Ruddlesden-Popper Sr3Cr2O7 by PBE -> highest magnetic moment on any atom 1.46 μB, μ_0M_s 0.00 T, absolute spin polarisation at the Fermi level 0.0 %, energetic preference for ferromagnetism over the lowest-lying alternative ordering -70 meV per magnetic atom